According to vdW-DF-cx, a (10-10) film of AuGa (about 10 Å thick) has a work function of 4.16 eV. At the r²SCAN level, a (11-20)-oriented surface of In5P3As2 in #166 (5.8 Å slab) shows a work function of 4.62 eV. According to MS2, a (0001)-oriented surface of scandium aluminum silicide (ScAl2Si2) in #164 (18.5 Å slab) has a work function of 4.01 eV. At the BEEF-vdW level, the (10-10) surface of Ru5Ni in R32 (8.0 Å film) shows a work function of 4.71 eV. According to GGA-PBEsol, a (100)-oriented surface of Ge11C in #5 (12.2 Å slab) has a work function of 4.39 eV. According to vdW-DF-C09, a (110)-oriented surface of Y2ZnAl intermetallic in #225 (5.0 Å slab) has a work function of 2.74 eV. According to GGA-PBEsol, a (001)-oriented surface of TiNi2Cu intermetallic in #59 (8.7 Å slab) has a work function of 4.26 eV. At the r²SCAN level, a (001)-oriented surface of titanium aluminum oxide (Ti2AlO5) in #63 (19.3 Å slab) shows a work function of 3.18 eV. According to r²SCAN, a (010)-oriented surface of ScHfAu4 intermetallic in #12 (5.3 Å slab) has a work function of 4.09 eV. According to vdW-DF-cx, a (010)-oriented slab of Au5Cu intermetallic (thickness ≈ 8 Å, indexed as {11-20} in the underlying hexagonal cell, Pd substituted for the outermost Au) has a work function of 4.91 eV. At the HSE level, a (100)-oriented slab of Ru4Ni3 intermetallic (approximately 8 Å thick, {221} in cubic notation, with rhodium replacing the outermost ruthenium) shows a work function of 4.67 eV. According to optPBE-vdW, a (11-20)-oriented surface of yttrium vanadium nitride (YVN2) in #194 (7.7 Å slab) (remark: doubtful) has a work function of 3.12 eV. According to GGA-PBEsol, a (100)-oriented slab of MgPtIn intermetallic (ca. 14 Å thick, outermost indium exchanged for aluminum) has a work function of 3.87 eV. According to r²SCAN+D3(BJ)-ATM+SOC, a (101)-oriented surface of MgRu2Al3 intermetallic in #123 (11.7 Å slab) has a work function of 3.88 eV. At the GGA-PBEsol level, a (10-11)-oriented surface of YbHg2 intermetallic in #191 (10.6 Å slab) shows a work function of 3.54 eV. At the HSE level, a (110)-oriented slab of ZrAuGa intermetallic (ca. 13 Å thick, outermost gallium exchanged for aluminum) (remark: doubtful: this k-mesh is coarse for a metal) shows a work function of 4.00 eV. According to rev-vdW-DF2, the (10-10) surface of BaPt2CuGa4 in R-3m (3.7 Å film) has a work function of 4.13 eV. According to LDA, a (101)-oriented slab of barium ruthenium arsenide (BaRu2As2) (thickness ≈ 8 Å, indices referred to the ordered cell, Bi substituted for the outermost As) has a work function of 4.39 eV. At the GGA-PBEsol level, the (001) surface of NiSbS in P213 (5.9 Å film) shows a work function of 4.60 eV. According to r²SCAN, the (010) surface of Ca3Pd in Pnma (9.6 Å film) has a work function of 2.72 eV. According to vdW-DF-cx, a (001)-oriented surface of tantalum molybdenum oxide (Ta2MoO6) in #136 (12.8 Å slab) has a work function of 3.70 eV. According to HSE03+SOC, a (100)-oriented surface of Li2HgHF6 in #12 (8.4 Å slab) has a work function of 8.07 eV. At the GGA-PBEsol level, a (001)-oriented surface of Nb2Ru intermetallic in #139 (19.1 Å slab) shows a work function of 4.16 eV. According to HSE, a (110)-oriented surface of NiAgAl2 intermetallic in #123 (8.2 Å slab) has a work function of 4.70 eV.